Calculated properties

| Formula | Space group | Functional | Incompressibility [GPa] | experimental value |
|---|---|---|---|---|
| TlLiZnS$_{2}$ (thallium lithium zinc sulfide) | No. 119 | AM05 | 40 | - |
| Sc2AsSb | P4/mmm | DFT (r2SCAN) | 79 | - |
| RuAl2 | Pnma | hybrid DFT (HSE06) | 180 | - |
| MoNi4 | I4/m | DFT (r2SCAN) | 249 | - |
| Ta-W-Pt compound TaW$_{3}$Pt$_{2}$ | No. 65 | hybrid DFT (HSE06) | 305 | - |
| MnIrCoSn | F-43m | MACE-MPA-0 (machine-learned potential) | 188 | - |
| chalcopyrite copper gallium disulfide | - | DFT (r2SCAN) | 86 | bulk modulus = 94 GPa (chalcopyrite) |
| CuNiPt6 | I4/mmm | EAM (force field) | 240 | - |